DFT results

| formula | symmetry | functional | result |
|---|---|---|---|
| C3H9Cl2N5 | P-1 | r²SCAN+rVV10 | energy above hull 206 meV/atom; cohesive energy 4.00 eV/atom; density 1.57 g/cm³ |
| O6P2SrTl2 | C2/m | r²SCAN + spin-orbit coupling | valence spin splitting 0.00 meV; valence spin splitting coefficient α 0.00 eV Å; conduction spin splitting 0.00 meV; conduction spin splitting coefficient α 0.00 eV Å |
| C8H8OS | P2_1/c | r²SCAN+rVV10 | electron mass (at 8° from a) 3.0 m_e; electron mass (across that direction) 18 m_e |
| RbBrF6 (rubidium hexafluoridobromate(V)) | R-3 | r2SCAN | mean Bader charge (Rb) 0.94 e; mean Bader charge (Br) 2.42 e; mean Bader charge (F) -0.56 e |
| BiLaPd | P6_3mc | r²SCAN+rVV10 | mean Bader charge (La) 1.53 e; mean Bader charge (Pd) -0.83 e; mean Bader charge (Bi) -0.70 e |
| As2AuSb | C2/m | r2SCAN | energy of formation 0.00 eV/atom |
| Bi2Ti3Zr2 | C2/m | r2SCAN | mean Bader charge (Zr) 0.68 e; mean Bader charge (Ti) 0.57 e; mean Bader charge (Bi) -1.54 e |
| Au2HfTe3 | C2/m | r²SCAN+rVV10 | mean Bader charge (Au) -0.36 e; mean Bader charge (Hf) 1.82 e; mean Bader charge (Te) -0.37 e |
| alpha-sodium manganese(III) oxide | - | r²SCAN + spin-orbit coupling | magnetic anisotropy constant 2.26 MJ/m³; magnetic anisotropy energy 0.61 meV per magnetic atom |
| Fe3Sn4 | C2/m | r2SCAN | energy of formation 0.12 eV/atom |
| pyroxene CaGe2MnO6 | - | r²SCAN+U shifted to the HSE06 gap | onset of direct absorption at 1 per μm 3.80 eV; calculated onset above band gap 0.89 eV; onset of direct absorption at 10 per μm 5.50 eV; direct absorption at 589 nm 0.00 per μm; efficiency of an ideal solar cell 0.5 μm thick by direct absorption 0.7 % |
| ordered MgIn0.5Ga1.5 | C2/c | r2SCAN | calculated band gap 0.00 eV |
| AgClFK | P6_3mc | r²SCAN+rVV10 | energy above hull 73 meV/atom; cohesive energy 3.32 eV/atom; density 3.75 g/cm³ |
| MoO6Sc3 | R-3 | r²SCAN+U shifted to the HSE06 gap | refractive index at long wavelengths 2.14; electronic permittivity 4.58; refractive index at 589 nm 2.21; birefringence at long wavelengths 0.008; birefringence at 589 nm 0.013; Abbe number 22 |
| La5Ni2 | C2/c | r2SCAN | energy of formation -0.19 eV/atom |
| C10H28Cl2N2O2S2 | P-1 | r²SCAN+rVV10 | calculated least direct gap 5.09 eV |